First-principles data

We ran r²SCAN on TiTaMoCo (F-43m) and found that its magnitude of the spin contribution to the cobalt magnetic moment in the presence of SOC is 1.13 Bohr magnetons. When CaSc3Se4 (Cmmm) is calculated with r²SCAN, the ħω_p is 4.27 eV, the Fermi velocity vF (rms) is 5.18 ×10⁵ m/s, the ρ0λ product is 14.9 ×10⁻¹⁶ Ω m², the lowest plasma frequency ωp is 4.13 eV, the largest principal plasma frequency is 4.46 eV and the resistivity × MFP along the best axis is 14.0 ×10⁻¹⁶ Ω m². We ran r2SCAN+rVV10 shifted to the HSE06 gap on Ag6TaNbS8 (P-4m2) and found that its static refractive index n(0) is 2.31, its optical dielectric constant is 5.32, its refractive index at 589 nm is 2.46, its birefringence Δn at long wavelengths is 0.001, its birefringence at a wavelength of 589 nm is 0.001 and its direct-transition absorption onset at α = 1 × 10⁴ cm⁻¹ is 2.95 eV. We ran r²SCAN on La3Cu2Si4 (C2/m) and found that its ħω_p is 3.03 eV, its Fermi velocity vF (rms) is 4.14 ×10⁵ m/s, its ρ0λ product is 23.8 ×10⁻¹⁶ Ω m², its lowest plasma frequency ωp is 2.13 eV, its largest principal plasma frequency is 3.75 eV and its resistivity × MFP along the best axis is 16.5 ×10⁻¹⁶ Ω m². When Cs2Ge2S5 (C2/c) is calculated with r2SCAN+rVV10 shifted to the HSE06 gap, the 589 nm refractive index along an indicatrix axis inclined at 34° to a is 2.11, the refractive index nb at 589 nm is 2.12 and the refractive index at 52° from [001] at a wavelength of 589 nm is 2.13. We ran r2SCAN+U on MnAlF5 (Cmcm) and found that its conduction-band density-of-states effective mass is 0.64 m₀, its effective conduction band density of states (300 K) is 1.3e+19 per cm³, its CB1–CB2 separation within the CBM spin channel is 0.65 eV, its hole effective mass is 26 m₀, its density-of-states mass md* for holes is 24 m₀ and its VB effective density of states at 300 K is 3e+21 per cm³. We ran r2SCAN+rVV10 on C15H9NO2 (P-1) and found that its mean Bader atomic volume of carbon is 9.7 Å³, its mean Bader atomic volume of hydrogen is 6.3 Å³, its mean Bader atomic volume of oxygen is 17.3 Å³ and its mean Bader atomic volume of nitrogen is 15.6 Å³. We ran r²SCAN on Sc6CP2S3 (C2/m) and found that its ħω_p is 3.95 eV, its Fermi velocity vF (rms) is 5.98 ×10⁵ m/s, its ρ0λ product is 19.4 ×10⁻¹⁶ Ω m², its lowest plasma frequency ωp is 3.52 eV, its largest principal plasma frequency is 4.32 eV and its resistivity × MFP along the best axis is 16.8 ×10⁻¹⁶ Ω m². We ran r2SCAN+rVV10 on Rb(NH3)2Se (C2/c) and found that its D(EF) is 0.009 per eV per atom. We ran r²SCAN on NiPtSi2 (P21/m) and found that its average imaginary part of the interband relative permittivity (800–2500 nm) is 19. When Nb2CrIr9 (P4/mmm) is calculated with r²SCAN, the principal EFG component Vzz at the Nb site is -0.59 ×10²¹ V/m², the niobium electric field gradient (EFG) asymmetry parameter is 0.00, the Nb quadrupolar coupling constant CQ (absolute value) is 4.55 MHz, the highest ν_NQR(Nb) is 0.759 MHz, the principal EFG component Vzz at the Cr site is 0.95 ×10²¹ V/m² and the chromium electric field gradient (EFG) asymmetry parameter is 0.00. When GeS (Fddd) is calculated with r²SCAN, the S quadrupolar coupling constant CQ (absolute value) is 1.84 MHz and the highest ν_NQR(S) is 1.06 MHz. We ran r²SCAN on ErMn2 (P63/mmc) and found that its shear modulus G is 44.7 GPa, its modulus of elasticity in tension is 107 GPa, its Poisson ratio is 0.19, its mass per unit volume is 7.89 g/cm3, its bulk modulus (K) is 57.5 GPa and its elastic anisotropy index Aᵁ is 0.07. Experimentally, it has a density of 8.83 g/cm³ (MgZn2 type, X-ray density, X-ray powder diffraction). When AgMn(IO3)4 (P-1) is calculated with r2SCAN+rVV10, the hole effective mass at 37° from the c axis is 19 m₀. We ran r2SCAN+rVV10 on Sr2InSbP (P21/m) and found that its unscreened Drude plasma frequency ħω_p is 1.92 eV, its minimum principal-axis bare plasma energy ħω_p,min is 1.53 eV, its lowest plasmon frequency is 11.80 eV, its absorptance averaged over the solar spectrum in the opaque limit is 68 %, its luminous transmittance T_lum for a 10 nm thin film is 47 % and its width of the hyperbolic region is 0.00 eV. We ran r²SCAN on CoNiPt6 (P4/mmm) and found that its magnetic moment at the Co site is 2.29 Bohr magnetons and its magnetic moment at the Ni site is 0.95 Bohr magnetons.